First-principles data

- HfSiO4(100) covered by Nb2B3(010): r2SCAN+rVV10 minimum atom–atom distance between film and substrate 2.33 Å, interface dipole barrier 0.505 eV
- Sn0.8Si0.2O2/4H-SiC insulator-semiconductor interface: r2SCAN with hybrid band edges (remark: a learned potential made the glass; this method failed a lab check: barrier for electrons) E_c(Sn0.8Si0.2O2) - E_c(4H-SiC) -1.33 eV
- t-ZrO2(101) covered by Rb2TeCl6(111): r2SCAN+rVV10 interface separation energy 0.443 J/m2, minimum atom–atom distance between film and substrate 2.81 Å, interface dipole barrier -0.947 eV
- R-3m CuGaO2(01-12) on P63/mmc MoTe2(0001): r2SCAN+rVV10 interface separation energy 0.530 J/m2, minimum atom–atom distance between film and substrate 3.14 Å, interface dipole barrier 0.251 eV
- MoSe2(0001)/GeSe(100) heterostructure: r2SCAN+rVV10 with HSE06 band edges E_v(MoSe2) - E_v(GeSe) -0.485 eV, E_c(MoSe2) - E_c(GeSe) -0.415 eV
- Te3SeO8(001)/HfS2(0001) heterostructure: r2SCAN+rVV10 with HSE06 band edges E_v(Te3SeO8) - E_v(HfS2) -0.0160 eV, E_c(Te3SeO8) - E_c(HfS2) 2.05 eV
- film of Lu on BP(110): r2SCAN with HSE06 band edges (remark: this method failed a lab check: a barrier's change between two contacts on one III–V crystal; this method failed a lab check: a barrier's change between two nitrides or other such compounds on Si or Ge) Schottky barrier Φ_n 1.25 eV, Schottky barrier Φ_p 0.695 eV
- Os(0001) on CaMoO4(001) (scheelite structure): r2SCAN+rVV10 (remark: this method failed a lab check: a work of adhesion's change between two substrates) work of interfacial separation per unit area 1.00 J/m2, work of adhesion (lesser of the work of separation and twice the metal surface energy) 1.00 J/m2, contact angle (CA) 137 degrees
- Ba2Bi2O5(100) covered by ScAlN2(100) [wurtzite (11-20)]: r2SCAN+rVV10 interface separation energy 1.05 J/m2, minimum atom–atom distance between film and substrate 1.79 Å, interface dipole barrier 0.861 eV
- Ta1 W1 [Cmmm]: r2SCAN rigidity modulus 77 GPa, Young's modulus (Y) 210 GPa
- RhTe2/1L GaTe: r2SCAN+rVV10 with HSE06 band edges (remark: this method failed a lab check: a barrier's change between two contacts, against spectra) Schottky barrier Φ_n 1.03 eV, Schottky barrier Φ_p 1.09 eV
- Fm-3m CaS(100) on Fd-3m Si(100), fit 3: r2SCAN+rVV10 interface separation energy 0.749 J/m2, minimum atom–atom distance between film and substrate 2.33 Å, interface dipole barrier -1.93 eV